Simulation summary

| formula | symmetry | case | measured | method | remark | result |
|---|---|---|---|---|---|---|
| Ag3Cu3Sn2 | Pmm2, orthorhombic | (001)-plane biaxial strain: +1.5% | - | revPBE+D3(BJ) | - | density of states within about 0.2 eV of the Fermi energy 0.250 states/eV per atom |
| Hg4S2SeTe | P3m1, trigonal | - | - | PET-OMat-S (machine-learned potential) | - | elastic stiffness coefficient c44 11.23 GPa; Poisson's ratio (Voigt–Reuss–Hill average) 0.355; longitudinal wave speed cL in a polycrystal 2.833 km/s; vt (polycrystal) 1.345 km/s; Debye temperature (elastic) 144.4 K |
| MoS4Te4W3 | P3m1, trigonal | (0001)-plane biaxial strain: +1% | - | LDA+SOC | - | computed bandgap 0.00 eV |
| ordered Sn0.5Ge0.5O2 | Pmn21, orthorhombic | - | - | DFT-PBE | - | computed Eg (direct) 1.074 eV |
| TiZr2Al | Fm-3m | on the lattice of HfZr2Al | - | DFT-PBE | doubtful | net magnetization 0.52 μB per atom |
| Ca2O6SnTi | I4/m, tetragonal | - | - | DFT-PBEsol | - | computed bandgap 3.38 eV |
| ordered W0.5Mo0.5Si2 | Cmmm, orthorhombic | ε_biax = +3% in the (100) plane, all other strains zero | - | rSCAN | doubtful | density of states within about 0.2 eV of the Fermi energy 0.075 states/eV per atom |
| chalcopyrite AgGaS2 | I-42d | +3% biaxial strain in the (001) plane, other dimensions held | unstrained AgGaS2 (I-42d): band gap 2.7 eV | PBE0@PBE | - | computed Eg (direct) 2.514 eV |